Computed values

amorphous Ge19Te43S38 | r2SCAN+rVV10 (remark: a learned potential made the glass; the alloy has partly unmixed; this method failed its lab check; its conductivities tend to be low) | 100 K thermal conductivity by the Allen-Feldman (AF) method: 0.129 W/mK | 150 K thermal conductivity by the Allen-Feldman (AF) method: 0.138 W/mK | 200 K thermal conductivity by the Allen-Feldman (AF) method: 0.142 W/mK | 250 K thermal conductivity by the Allen-Feldman (AF) method: 0.145 W/mK | 400 K thermal conductivity by the Allen-Feldman (AF) method: 0.148 W/mK | 500 K thermal conductivity by the Allen-Feldman (AF) method: 0.148 W/mK
melt-quenched amorphous aluminum lutetium titanium oxide (Lu/(Al+Lu+Ti) = 0.33, Ti/(Al+Lu+Ti) = 0.11) | r2SCAN+rVV10 (remark: a learned potential made the glass; this method failed its lab check; its conductivities tend to be low) | 600 K thermal conductivity by the Allen-Feldman (AF) method: 1.08 W/mK
melt-quenched amorphous SiCaON (29.7 at.% Si, 14 at.% Ca, 22.6 at.% O and 33.8 at.% N) | r2SCAN+rVV10 (remark: a learned potential made the glass; this method failed its lab check; its conductivities tend to be low) | 100 K thermal conductivity by the Allen-Feldman (AF) method: 0.446 W/mK | 150 K thermal conductivity by the Allen-Feldman (AF) method: 0.655 W/mK | 200 K thermal conductivity by the Allen-Feldman (AF) method: 0.805 W/mK | 250 K thermal conductivity by the Allen-Feldman (AF) method: 0.913 W/mK | 400 K thermal conductivity by the Allen-Feldman (AF) method: 1.10 W/mK | 500 K thermal conductivity by the Allen-Feldman (AF) method: 1.16 W/mK
an amorphous solid of 80.0% TeO2, 20.0% WO3 by moles | r2SCAN+rVV10 (remark: a learned potential made the glass; this method failed its lab check; its conductivities tend to be low) | 600 K thermal conductivity by the Allen-Feldman (AF) method: 0.583 W/mK